Simulation summary

Task: estimate the r²SCAN + T-matrix and Boltzmann transport result for O$_\text{i}$ in zinc-blende BP (1e20 neutral defects per cm³ at 300 K, in the relaxation time approximation) (remark: this method missed its lab check; rough, as an atom is too loosely held to be harmonic).
Answer: frequency at which the cumulative κ$_L$ reaches 50% of its total 4.2 THz and cutoff phonon mean free path for 50% accumulation of κ$_{lat}$ 670 nm